According to DD-RSH-CAM, an interstitial lithium atom in InAl3As4 (P-43m) (ordered alloy) (remark: a lower state may be missing; this method missed its lab check) has a maximum stable charge state, q_max of 1 e and a minimum stable charge state of 0.00 e.
According to binary-encounter-Bethe (BEB) theory on G0W0 levels//ωB97X-D3(BJ), gaseous Zr(CH2tBu)Cl3 (name: trichloro(neopentyl)zirconium) (remark: not checked against measurements) has a total cross section for ionization by electron impact at 10 eV of 0.0239 Å², a total cross section for ionization by electron impact at 12 eV of 0.367 Å², a total cross section for ionization by electron impact at 15 eV of 3.77 Å², a total cross section for ionization by electron impact at 20 eV of 10.8 Å², a total cross section for ionization by electron impact at 30 eV of 20.3 Å² and a total cross section for ionization by electron impact at 50 eV of 27.6 Å².
At the DFT (PBEsol) level, interstitial Pd in Cu2O (Pn-3m) (in the lowest form on its migration path) (remark: a rival form or path lies close; not checked against measurements) shows a lowest eigenvalue of the elastic dipole tensor in charge state 0 (positive for lattice expansion) of 1.4 eV, an intermediate eigenvalue of the elastic dipole tensor in charge state 0 (positive for lattice expansion) of 2.3 eV and a largest principal value of the elastic dipole tensor in charge state 0 (positive for lattice expansion) of 7.1 eV.
At the r2SCAN meta-GGA level, Ba on Hf's site next to Sn on Hf's site in monoclinic HfO2 (P21/c) (in its lowest form at each charge) (remark: the supercell may bias an open shell's anisotropy; not checked against measurements) shows a min eig(Pij), elastic dipole tensor, q = -1, EF − E_VBM = 0 (positive for expansion) of 18.2 eV, an elastic dipole P_mid (intermediate eigenvalue, positive for outward expansion of the crystal), charge -1, EF = VBM of 24.6 eV and a maximum eigenvalue of the elastic dipole tensor Pij for q = -1 and EF = E_VBM (positive = expansive) of 37.5 eV.
At the B2GP-PLYP-D3(BJ)//ωB97X-D3(BJ) level, the gas-phase dissociative ionization e⁻ + PCl2(hmds) → PCl2⁺ + hmds + 2 e⁻ (hmds: bis(trimethylsilyl)amido) (remark: not checked against measurements) shows a minimum energy thermochemically required for the reaction at 0 K of 12.34 eV.
According to r²SCAN+rVV10, the band of the symmetric N-H stretch of NH2 bonded to Mo and N (one mode per cell) at the reacting site after the step N2H4 → NHNH2* + H* (N2H4 dissociates at a bond to H) on θ_O = 0.5 ML on Mo(110), threefold hollow sites, (2×1) (lateral cell size 1.1 nm²) (remark: the product may have lower forms) has an average bond length for the stretching mode of 1.022 Å and a Cartesian interatomic force constant along the bond of 38.0 eV/Å².
At the rev-vdW-DF2 level, CH3-precovered (6.5 nm⁻²), Si-terminated TaSi2(10-12) with adsorbed TaF5 (simulation cell of 1.53 nm² in the surface plane) (remark: the surface itself rearranges) shows a Bader charge on the adsorbate (net) of -0.15 e, a ΔΦ_ads of 0.34 eV and an upper end of the adsorbate's harmonic vibrational spectrum of 687 cm⁻¹.
At the optB88-vdW//rev-vdW-DF2 level, the reaction Rh(EtCp)(chd)* → Rh(cyclo[C(CHCH3)CHCHCHCH])(chd)* + H* on Rh(111) precovered with 7.6 O per nm² (1.57 nm² cell, chd: 1,3-cyclohexadiene) (remark: the same calculation in rev-vdW-DF2 missed its lab check on clean surfaces' barriers; the layer rearranges into a lower form than its reference; includes a transfer of charge that depends on the cell, and is probably overstated; the layer has a lower arrangement that the search missed; the barrier may be too high, as the path starts above the reactants' lowest state; counts from the reactant's rearranged layer; the top may be too high, as its layer is in a higher form than the reactant's; the search may have missed a lower arrangement of the layer) shows an activation barrier relative to the adsorbed reactant of 0.99 eV.
At the r²SCAN+rVV10 level, a gain peak (mostly the antisymmetric deformation of CH3 bonded to Hf) in the infrared difference spectrum (after less before, reacting groups only, field normal to the surface, 20 cm-1 line width) of the step O-H* + HfCp2Me2 → O-Hf(C5H5)2Me* + CH4 on alpha-cristobalite SiO2 (101) surface carrying 4.9 × 10¹⁴ single silanols/cm² (lateral cell size 1.6 nm²) (remark: such values missed their lab check in r2SCAN+rVV10; the product may have lower forms) shows a harmonic vibrational frequency of 1454 cm⁻¹.
At the rev-vdW-DF2//r²SCAN+rVV10 level, the etch step (*Ge)(*GeF)2GeF + HCl(g) → (*Ge)(*GeF)GeClF + *GeHF (HCl breaking the Ge-Ge chain bond) on Ge(110):F (1 F per top Ge) (periodic slab with a lateral area of 1.36 nm²) (remark: r2SCAN+rVV10 missed its lab check on barriers) shows an activation energy Ea with respect to the adsorbed reactant state of 1.59 eV, a transition-state energy relative to the separated reactants of 1.30 eV, a backward barrier of 0.84 eV and an overall forward barrier (maximum energy rise between any two states in reaction order) of 1.59 eV.
At the RPBE on r²SCAN geometries level, one impact of a neutral 5 eV H atom on clean W(110) surface (perpendicular impact, aimed 0.87 Å laterally from a surface W at the very top and 0.84 Å from a deeper W 2.1 Å beneath the top, 0 K slab, at the instant of greatest force on the projectile) (remark: not checked against measurements; one trajectory, not a mean; leaves out the loss to the electrons, which may be larger) shows a potential energy V (zero for the slab at rest with the projectile far away) of 1.66 eV.
At the r²SCAN+rVV10 level, the band of the Si-H stretch of SiH bonded to three Si (4 modes per cell) at the reacting site after the step Si-H* + MoOCl4 → Si-MoOCl3* + HCl on H/Si(100)-(2×1) at 1 ML coverage (one H on each dimerized Si) (lateral cell size 1.2 nm²) (remark: the product may have lower forms) shows a minimum harmonic wavenumber among the band's modes of 2180 cm⁻¹ and a harmonic wavenumber of the highest mode in the band of 2195 cm⁻¹.